Simulation summary

PBE+D3(BJ) gives a two-dimensional crystal of MoSSe (2L, θ = 180°, S-over-hollow registry) (remark: doubtful) an electron affinity of 3.61 eV.
DFT (LDA) predicts that a two-dimensional crystal of Sb2Se2Te (parallel bilayer, Se-on-Se stacking) (remark: doubtful) has an electron affinity of 4.30 eV.
HSE06@PBE gives a two-dimensional crystal of PtSe2 (bilayer, parallel stacking, Se over Pt) an electron affinity of 4.36 eV.
DFT (LDA) predicts that a two-dimensional crystal of GaSe has an electron affinity of 4.20 eV.